Computed values

Calculations on CoS2O6 (space group R-3) with r2SCAN+U yield a density of 3.15 g/cc.